Within transition-state theory on HSE06-D3(BJ)//r2SCAN+rVV10 with a CCSD(T) cluster correction, the etch step (*O)2SiCl2 + HCl(g) + H2O(g) → (*O)SiCl3 + *OH + H2O(g) (HCl breaking the Si-O back bond, with H2O as the proton's relay; once the site has reacted with 1 HCl) on OH-terminated amorphous SiO₂ (4.1 OH nm⁻²) (fourfold-coordinated Si, initially 1.60/1.61 Å from its O neighbors and 2.02/2.04 Å from its Cl neighbors, 1.61 Å bond dissociates, 1.45 nm² simulation cell) (remark: r2SCAN+rVV10 missed its lab check on barriers; one patch of a glass that a learned potential made; one site of one small amorphous model; the products lie above the transition state; the surface is metastable, as it has a lower form) is found to have a log10(k/s⁻¹) for barrier crossing from the adsorbed state at 25 °C of -7.6, a log10(k/s⁻¹) for barrier crossing from the adsorbed state at 250 °C of 0.7 and a log10(k/s⁻¹) for barrier crossing from the adsorbed state at 600 °C of 5.0.

Within r2SCAN meta-GGA, a Zn atom (neighbours O at 1.97, 2.02, 2.03 and 2.05 Å; H at 1.71 Å; nearest metal Zn at 2.79 Å; 1.71 Å from the defect) at interstitial H (charge 0; as H on metal; nearest metals Zn at 1.7 Å, Zn at 2.1 Å, Zn at 2.5 Å, Zn at 2.8 Å and Zn at 3.1 Å) in amorphous In-Zn mixed oxide with a molar In-to-Zn ratio of 1:3 (remark: a learned potential made the glass; the structure isn't a minimum in HSE06; this form is never the stable one in HSE06) is found to have a s-orbital spin population in the atom's PAW sphere of -0.009 electrons, a p spin population ρp inside the atom's PAW sphere of 0.001 electrons and a d component of the site-projected spin magnetisation (PAW sphere) of 0.098 electrons.

thiophene adsorbed on bare α-Al2O3(0001) (adsorbed as the whole molecule, 0.73 per square nanometre) was studied in r2SCAN+rVV10, where its shortest bond from adsorbate C to surface Al equals 2.26 angstrom, its maximum adsorption-induced C–C bond length change equals 0.020 angstrom and its largest change in S-C bond length on adsorption equals -0.013 angstrom.

Within ωB97M-V with measured sublimation enthalpies and rev-vdW-DF2's formation energy of the solid, the reaction NiCp(NO)(g) + 2 SiH3Cl(g) → NiSi2(s) + 5/2 C2H2(g) + 2 H2(g) + NO(g) + 2 HCl(g) (remark: this method missed its lab check) is found to have an enthalpy of reaction at 298 K of 4.37 eV.

Within r2SCAN+rVV10, Mo on W's site beside an adatom of H in free-standing monolayer 2H-WSe2 (remark: the same atoms are lower as another defect; not checked against measurements) is found to have a binding energy Eb (neutral defects, positive if bound) of 0.17 eV.

Within r2SCAN+rVV10, the reaction OH(surface) + HF(g) → F(surface) + H2O(g) on hydroxylated rutile SnO2(110), with 4.7 terminal OH and 4.7 bridging OH per nm², after replacing 4.7 OH per nm² by F (1.29 nm² surface cell) (remark: not checked against measurements; sensitive to the slab's thickness) is found to have an average reaction energy from zero to this coverage of -0.23 eV and an average reaction energy from 2.3 per nm² to this coverage of -0.23 eV.

An H atom (of a hydroxyl; nearest O at 0.995 and 1.64 Å; its O has Zn at 2.06 Å (which has 5 O), Zn at 2.12 Å (5 O), In at 2.20 Å (5 O)) at interstitial H (charge -1; as a hydroxyl; nearest metals In at 2.5 Å, In at 2.6 Å, Zn at 2.6 Å, Zn at 2.8 Å and In at 2.9 Å) in In-Ga-Zn oxide (amorphous, 1:1:2 metal atomic ratio) was studied in LAK on r2SCAN geometries (remark: such values missed their lab check, which had only other elements; a learned potential made the glass; metals trap two of the electrons, and in HSE06 such forms are almost never as stable as charge +1), where its C_Q (e²qQ/h) of ²H equals 0.197 MHz and its η (EFG) equals 0.06.

Within r2SCAN + Boltzmann transport, rock-salt SnAs (Fm-3m) (remark: this method missed its lab check; the phonons aren't converged) is found to have a phonon contribution to the electrical resistivity at 295 K of 9.48 μΩ-cm, a phonon contribution to the electrical resistivity at 373 K of 12.1 μΩ-cm and a phonon contribution to the electrical resistivity at 673 K of 22.0 μΩ-cm.